DFT results

r2SCAN+rVV10 with HSE06 band edges predicts that the AlP(110)/AlAs(110) heterojunction (remark: this method missed its lab check) has a conduction-band edge of AlP above that of AlAs of -0.45 eV.